DFT results

Q: What does r2SCAN+rVV10 give for atomic H adsorbed on α-quartz SiO2(0001) with 9.7 F per nm² (coverage 0.70 per nm²) (remark: not checked against measurements)?
A: The energy of adsorption, negative when adsorption is favorable is -0.07 eV and the ΔE_ads relative to ½ H₂(g) is 2.27 eV.